Computed values

When As1 B10 N8 P1 (space group C222, #21) is calculated with HSE06, the energy relative to the composition-weighted average of B5N4P and B5N4As in their I-4m2 forms is 1.164 meV/atom.